{"formula": "aminated (001)-oriented monoclinic HfO2 with surface densities of 3.8 nm⁻² for bridging NH2 and 3.8 nm⁻² for bridging OH", "case": "F atom (bonded to Si, and to Hf of the surface) of intact adsorbed SiF4, 0.95 nm⁻² coverage", "xc": "PBEsol ΔSCF on r²SCAN+rVV10 geometries", "remark": "not checked against measurements; the surface is metastable, as it has a lower form", "F 1s XPS chemical shift referenced to the F atom bonded to Si in the free SiF4 molecule [eV]": -4.60}
{"formula": "adsorbate-free Ru(0001)", "case": "F atom (bonded to 3 Ru of the surface) of reacted SF4 (split into F3S (on Ru) and F (on Ru)), 0.99 nm⁻² coverage", "xc": "r²SCAN ΔSCF on r²SCAN+rVV10 geometries", "remark": "not checked against measurements; other products may be lower", "ΔEB(F 1s) + Φ(adsorbate-free surface), relative to the average over 4 F bonded to S in gaseous SF4 [eV]": -5.80, "initial-state part of the F 1s shift (relative to F bonded to S in gaseous SF4, a mean over 4 such atoms, after adding the adsorbate-free surface's work function) [eV]": -1.68, "final-state (screening) part of the F 1s shift (relative to F bonded to S in gaseous SF4, a mean over 4 such atoms, after adding the adsorbate-free surface's work function) [eV]": -4.12}
{"formula": "adsorbate-free Ir(111)", "case": "F atom (in F3S; bonded to S; one of 3 alike) of reacted SF4 (split into F3S (on Ir) and F (on Ir)), 0.98 nm⁻² coverage", "xc": "RPBE ΔSCF on r²SCAN+rVV10 geometries", "remark": "not checked against measurements; other products may be lower", "ΔEB(F 1s) + Φ(adsorbate-free surface), relative to the average over 4 F bonded to S in gaseous SF4 [eV]": -4.23}
{"formula": "adsorbate-free Al(111)", "case": "F atom (bonded to C; F-C 1.34 Å; one of 2 alike) of intact adsorbed hexafluorobutadiene, 0.91 nm⁻² coverage", "xc": "RPBE ΔSCF on r²SCAN+rVV10 geometries", "remark": "not checked against measurements; at best metastable, as a reacted form is lower", "ΔEB(F 1s) + Φ(adsorbate-free surface), relative to gaseous C4F6 F bonded to C at 1.35 Å [eV]": -2.74}